First-principles data

DFT (r2SCAN) gives a neutral O vacancy in BaCdO2 (Pnma) a ΔM_tot per vacancy of 0.00 μB.
r²SCAN+rVV10 gives a neutral Sn vacancy in TmAgSn (P63mc) (remark: 4f moments left out) a ΔM_tot per vacancy of 0.00 μB.
r²SCAN+rVV10 gives a neutral Cd vacancy (V_Cd) in tetragonal ordered CdTe₀.₂Se₀.₈ (I4̄) a ΔM_tot per vacancy of 0.00 μB.
r²SCAN+rVV10 gives a neutral Pt vacancy in Ba4Pt (P2/m) a ΔM_tot per vacancy of -0.43 μB.
DFT (r2SCAN) gives a neutral Se vacancy (V_Se) in orthorhombic Cu₂GeTe₂Se (Imm2) a ΔM_tot per vacancy of 0.00 μB.
DFT (r2SCAN) gives a neutral Pt vacancy (V_Pt) in tetragonal MgPt₅Sb (P4/mmm) a ΔM_tot per vacancy of 0.00 μB.
r²SCAN+rVV10 gives a neutral Zn vacancy (V_Zn) in tetragonal KCuZnTe₂ (I4̄m2) a ΔM_tot per vacancy of 0.00 μB.
r²SCAN+rVV10 predicts that a neutral Bi vacancy (V_Bi) in monoclinic Ba₂Bi₂O₅ (P2₁/c) has a ΔM_tot per vacancy of 1 μB.
r²SCAN+rVV10 gives a neutral Mo vacancy in MoSI (F-43m) a ΔM_tot per vacancy of 0.00 μB.
DFT (r2SCAN) gives a neutral O vacancy (V_O) in monoclinic Mg₂NiIrO₆ (P2₁/c) a ΔM_tot per vacancy of -1.98 μB.
r²SCAN+U predicts that a neutral O vacancy (Vac_O) in monoclinic NiVO₄ (C2/m) has a ΔM_tot per vacancy of 2 μB.
DFT (r2SCAN) predicts that a neutral Nb vacancy (V_Nb) in orthorhombic NbIrGe (Pnma) has a ΔM_tot per vacancy of 0.00 μB.
DFT (r2SCAN) predicts that a neutral N vacancy (V_N) in hexagonal CdHf₄N₃ (P6₃/mmc) has a ΔM_tot per vacancy of 0.00 μB.
r²SCAN+rVV10 gives a neutral Se vacancy in V4SiSe4S4 (F-43m) a ΔM_tot per vacancy of 0.00 μB.
DFT (r2SCAN) gives a neutral O vacancy (V_O) in monoclinic Dy₂MgZrO₆ (P2₁/c) (remark: 4f moments left out) a ΔM_tot per vacancy of 0.00 μB.
DFT (r2SCAN) gives a neutral N vacancy in MgTaN2 (I41/amd) a ΔM_tot per vacancy of 0.00 μB.